Simulation summary

compound  symmetry  case  method  remark  result  expt.
SnZr4Se10  -  neutral vacancy on the Se sublattice (site 4 of 5) in a sheet, 30-atom cell  DFT-PBEsol  -  calculated largest Eg near the Fermi energy 0.568 eV; calculated gap between the highest occupied and lowest unoccupied levels 0.568 eV  -
Au4Ca2SO7  P1, triclinic  middle pair  DFT-HSE06  -  calculated largest Eg near the Fermi energy 2.819 eV; calculated gap between the highest occupied and lowest unoccupied levels 2.819 eV; binding energy Eb of the defect pair (negative for attraction) -0.173 eV  -
AlGa7Te3Se5  P3m1, trigonal  -  HSE06+D3(BJ)  -  calculated largest Eg near the Fermi energy 1.140 eV; calculated gap between the highest occupied and lowest unoccupied levels 1.140 eV  -
AuSr8As5  I-4, tetragonal  Ba at the Sr position (site 2 of 2), 1 in 16  r2SCAN0  -  calculated largest Eg near the Fermi energy 2.262 eV; calculated gap between the highest occupied and lowest unoccupied levels 2.262 eV  -
BiLi2SbTe4  P2/m, monoclinic  Si at the Sb position, 1 in 4  DFT-HSE06  -  calculated largest Eg near the Fermi energy 0.920 eV; calculated gap between the highest occupied and lowest unoccupied levels 0.000 eV  -
rhombohedral perovskite AlLaO3  -  Ru at the Al position, 7.14% Ru  DFT-HSE06  doubtful  calculated largest Eg near the Fermi energy 2.152 eV  undoped AlLaO3 (perovskite, R-3c): band gap = 5.6 eV
InNa3Cl6  R3, rhombohedral  Mg at the Na position (site 3 of 3), 1 in 9  DFT-HSE06  -  calculated largest Eg near the Fermi energy 2.752 eV; calculated gap between the highest occupied and lowest unoccupied levels 1.190 eV; total magnetic moment per cell 1 μ_B; maximum site-projected spin moment 0.458 μ_B  -
V2MgO2F8  -  neutral vacancy on the vanadium sublattice in a sheet, 26-atom cell  DFT-HSE06  -  calculated largest Eg near the Fermi energy 2.004 eV; calculated gap between the highest occupied and lowest unoccupied levels 1.355 eV; total magnetic moment per cell 1 μ_B; maximum site-projected spin moment 0.468 μ_B  -
Sr2Ba4O5N  C2/c, monoclinic  far pair  DFT-PBEsol  -  calculated largest Eg near the Fermi energy 0.784 eV; calculated gap between the highest occupied and lowest unoccupied levels 0.413 eV  -
LiNbWO6  P-421m  neutral Nb-on-W antisite, 36-atom cell  DFT-r2SCAN  -  calculated largest Eg near the Fermi energy 2.870 eV; calculated gap between the highest occupied and lowest unoccupied levels 0.000 eV  -
SrFrF3  Pm-3m, cubic  neutral Kr interstitial, 35-atom cell  DFT-HSE06  -  calculated largest Eg near the Fermi energy 7.737 eV; calculated gap between the highest occupied and lowest unoccupied levels 7.737 eV  -
B4PAsSb2  I-42m, tetragonal  Si at the Sb position, 1 in 8  SCAN  -  calculated largest Eg near the Fermi energy 0.929 eV; calculated gap between the highest occupied and lowest unoccupied levels 0.000 eV  -